LaCN2Br (#11) | DFT (r2SCAN) | mean distance from Br to its 16 nearest neighbours 3.365 Å